Ca₂GeO₇Te [Imma], carriers: both by HSE06 with spin-orbit coupling where it matters, at 300 K → electron density-of-states effective mass (HSE06) 0.35 m₀, m*_DOS,h (HSE06) 3.33 m₀
As₂BaCdMg [Cmme], carriers: both by HSE06 with spin-orbit coupling where it matters, at 300 K → electron density-of-states effective mass (HSE06) 0.44 m₀, m*_DOS,h (HSE06) 0.47 m₀
Ca₉N₁₈Sn₄Zr₅ [C2/m], carriers: electrons by HSE06 with spin-orbit coupling where it matters, at 300 K → electron density-of-states effective mass (HSE06) 1.09 m₀
Bi₁₂O₂₀Ti [I23], carriers: electrons by HSE06 with spin-orbit coupling where it matters, at 300 K → electron density-of-states effective mass (HSE06) 1.66 m₀
AlSiTe [R-3m] by HSE06 with spin-orbit coupling where it matters, at 300 K → electron density-of-states effective mass (HSE06) 2.07 m₀
C₁₂GeSi₁₁ [P-4m2], carriers: electrons by HSE06 with spin-orbit coupling where it matters, at 300 K → electron density-of-states effective mass (HSE06) 0.51 m₀
cubic As₄O₆ by HSE06 with spin-orbit coupling where it matters, at 300 K → electron density-of-states effective mass (HSE06) 4.34 m₀
GaGe2P [I-42d], carriers: electrons by HSE06 with spin-orbit coupling where it matters, at 300 K → electron density-of-states effective mass (HSE06) 0.50 m₀
Y2ZnGaSiAsO2 [R3m] by HSE06 with spin-orbit coupling where it matters, at 300 K → electron density-of-states effective mass (HSE06) 2.21 m₀
Li2SiP2 [Fdd2], carriers: both by HSE06 with spin-orbit coupling where it matters, at 300 K → electron density-of-states effective mass (HSE06) 0.44 m₀, m*_DOS,h (HSE06) 0.74 m₀
GaAlGe2Si4Te2 [R3m] by HSE06 with spin-orbit coupling where it matters, at 300 K → electron density-of-states effective mass (HSE06) 1.83 m₀
AlO₃Sc [C2/m] by HSE06 with spin-orbit coupling where it matters, at 300 K → electron density-of-states effective mass (HSE06) 1.82 m₀